First-principles data

| crystal | symmetry | system | method | remark | result |
|---|---|---|---|---|---|
| AuCuAl$_2$O$_4$ | P-6m2 | - | LAK | - | harmonic mean of the directional hole effective masses 0.576 m₀ |
| ordered W$_{0.5}$Mo$_{0.5}$Se$_2$ | P-6m2 | +2% biaxial strain parallel to (0001), zero out-of-plane strain | GLLB-SC | - | harmonic mean of the directional hole effective masses 0.882 m₀ |
| cubic PbTiO3 | Pm-3m | - | DFT (PBE) | - | harmonic mean of the directional hole effective masses 0.441 m₀ |
| ScGaGeSiO$_7$ | P1 | -3% biaxial strain parallel to (001), zero out-of-plane strain | r2SCAN+D3(BJ)-ATM | - | harmonic mean of the directional hole effective masses 1.692 m₀ |
| Pb3Sn2Se2Te3 | I4mm | -1.5% uniaxial strain along [110] | DFT (PBE) | doubtful: the gap is so narrow that the bands may be inverted | harmonic mean of the directional hole effective masses 0.204 m₀ |
| NaCl-type lithium iodide | - | - | PBE+SOC | - | harmonic mean of the directional hole effective masses 0.629 m₀ |
| Ba$_2$TiSnO$_6$ | P4/mmm | uniaxially strained by +2% along [001] | DFT (PBEsol) | doubtful | harmonic mean of the directional hole effective masses 1.102 m₀ |
| monoclinic hafnium oxide | P2$_1$/c | uniaxially strained by -2% along [001] | optB88-vdW | doubtful | harmonic mean of the directional hole effective masses 2.448 m₀ |
| scheelite-type hafnium germanate | - | - | GLLB-SC | doubtful | harmonic mean of the directional hole effective masses 1.775 m₀ |
| Pb$_2$ZrTiO$_6$ (PZT 50/50) | Pmm2 | (001) biaxial strain, ε = +1% | SCAN | doubtful | harmonic mean of the directional hole effective masses 0.560 m₀ |
| WO$_3$ (tungsten trioxide) | P4/nmm | (001) biaxial strain, ε = -0.75% | DFT (PBEsol) | doubtful | harmonic mean of the directional hole effective masses 1.634 m₀ |
| w-aluminum nitride | - | strained +2.4% in shear between [0001] and [11-20] | DFT-LDA | - | harmonic mean of the directional hole effective masses 0.715 m₀; E$_{strain}$ 2.124 meV atom⁻¹; shear stress σ$_s$ 2.761 GPa |
| ordered Hf$_{0.75}$Zr$_{0.25}$O$_2$ | P-4m2 | (001) biaxial strain, ε = -2.4% | MS2 | doubtful | harmonic mean of the directional hole effective masses 1.176 m₀ |
| In$_4$Al$_2$P$_5$Sb | Pm | uniaxial strain ∥ [001]: -4.5%, transverse dimensions constant | DFT (PBEsol) | - | harmonic mean of the directional hole effective masses 0.209 m₀; E$_{strain}$ 20.45 meV atom⁻¹; applied uniaxial stress (σ > 0 for tension) -5.900 GPa |
| tetragonal lanthanum vanadate | - | (100) biaxial strain, ε = +2% | DFT-LDA | doubtful | harmonic mean of the directional hole effective masses 1.437 m₀ |
| NaNbSe$_2$ | P6$_3$/mmc | - | DFT (PBE) | - | harmonic mean of the directional hole effective masses 0.774 m₀ |
| Ba$_2$SrTi$_3$O$_9$ | P-3m1 | uniaxially strained by -1% along [11-20] | vdW-DF2 | - | harmonic mean of the directional hole effective masses 1.207 m₀ |
| ordered Ga$_{0.5}$Al$_{0.5}$N | P3m1 | uniaxially strained by +2% along [1-100] | GLLB-SC | - | harmonic mean of the directional hole effective masses 0.762 m₀ |
| TaNbO$_5$ | Pm | - | rev-vdW-DF2 | doubtful | harmonic mean of the directional hole effective masses 2.081 m₀ |
| K$_2$SnF$_6$ (potassium hexafluorostannate) | P-3 | - | r2SCAN meta-GGA | doubtful | harmonic mean of the directional hole effective masses 6.544 m₀ |
| CrMoO6 | P21/m | -2.25% biaxial strain in the (001) plane, other dimensions held | rev-vdW-DF2 | - | harmonic mean of the directional hole effective masses 1.703 m₀; E$_{strain}$ 7.835 meV atom⁻¹; direction-averaged in-plane stress σ$_{ip}$ (positive for tension) -4.309 GPa |
| Y$_3$Sc$_2$Al$_2$N$_7$ | R3m | - | BLYP | doubtful: the gap is so narrow that the bands may be inverted | harmonic mean of the directional hole effective masses 0.440 m₀ |
| HfTiS4 | P-3m1 | -1.2% uniaxial strain along [0001] | optB88-vdW | doubtful: the gap is so narrow that the bands may be inverted | harmonic mean of the directional hole effective masses 0.588 m₀ |
| NaAuSe | Cmme | - | rev-vdW-DF2 | - | harmonic mean of the directional hole effective masses 1.003 m₀ |
| LiLu$_4$AlSe$_8$ | F-43m | - | DFT (PBE) | - | harmonic mean of the directional hole effective masses 0.383 m₀ |
| CdHgZn$_2$S$_4$ | P3m1 | (0001) biaxial strain, ε = -1% | r2SCAN meta-GGA | - | harmonic mean of the directional hole effective masses 0.371 m₀ |
| CaSc$_2$Sn$_2$ | P4mm | - | r2SCAN meta-GGA | - | harmonic mean of the directional hole effective masses 0.590 m₀ |
| SnBrI | - | two-dimensional (2D) nanosheet | PBE+D3(BJ) | - | harmonic mean of the directional hole effective masses 1.166 m₀ |
| NaLaHf2O6 | P4/mmm | - | DFT (PBEsol) | doubtful | harmonic mean of the directional hole effective masses 1.375 m₀ |
| BAl$_3$N$_4$ | Cm | - | SCAN | - | harmonic mean of the directional hole effective masses 0.812 m₀ |
| Ge4S2SeTe | Pm | +1% biaxial strain in the (001) plane | rev-vdW-DF2 | - | harmonic mean of the directional hole effective masses 0.832 m₀; E$_{strain}$ 1.160 meV atom⁻¹; direction-averaged in-plane stress σ$_{ip}$ (positive for tension) 0.805 GPa |
| BaPbTi$_2$O$_6$ | Pmm2 | using the BaPbZr$_2$O$_6$ cell parameters | DFT (PBEsol) | - | harmonic mean of the directional hole effective masses 1.241 m₀ |